Calculated properties

Na2PdAuIn4 (#38) by r²SCAN -> ωp 4.85 eV, rms electron group velocity at EF 7.52 ×10⁵ m/s, ρ0 × λ 16.7 ×10⁻¹⁶ Ω m², minimum unscreened plasma frequency 3.99 eV, maximum plasma frequency 5.27 eV, product of resistivity and electron mean free path along the most favourable axis 14.5 ×10⁻¹⁶ Ω m²